- cubic Y$_{2}$O$_{3}$ (Ia$\bar{3}$, No. 206), vacancy–nitrogen complex (V$_{\mathrm{Y}}$–N$_{\mathrm{O}}$), charge +2, on the Y site with 6 O at 2.25 to 2.33 Å, atom: Y with 5 O at 2.17 to 2.28 Å, 2.4 Å from the defect: PBEsol ΔSCF on r²SCAN geometries (remark: such values missed their lab check, which had only other elements) Y 3d core-level shift relative to the same site in the perfect crystal 0.73 eV, Y 3d XPS chemical shift vs. the mean of all yttrium sites in the defect-free crystal 0.71 eV